Computed values

Calculations on the band of the O-H stretch of weakly hydrogen-bonded OH bonded to Hf and Si (one mode per cell) at the reacting site before the step (O)2HfCl2* + H2O → (O)2HfCl(OH)* + HCl (earlier: HfCl4 binds at O-H and loses Cl as HCl, then the grafted group loses Cl as HCl to another O-H) on amorphous SiO₂ with a surface OH density of 4.1 nm⁻² (1.5 nm² supercell) with rev-vdW-DF2 (remark: such values missed their lab check in r2SCAN+rVV10; one small patch, and a learned potential made the glass) yield a harm. freq. of 3504 cm⁻¹.